Computed values

Task: estimate the r2SCAN result for tetragonal Y₄Te₅ (space group I4/m, no. 87).
Answer: enthalpy of formation -1.65 eV atom⁻¹